formula; functional; remark; HTS − H_reactants at 298 K, single step [kJ/mol]
gas-phase reaction Zr(OMe)4 → ZrH(OMe)3 + HCHO; r2SCAN-D4//PBE0-D3(BJ); "not checked against measurements; the saddle lies below the separated products"; 232.8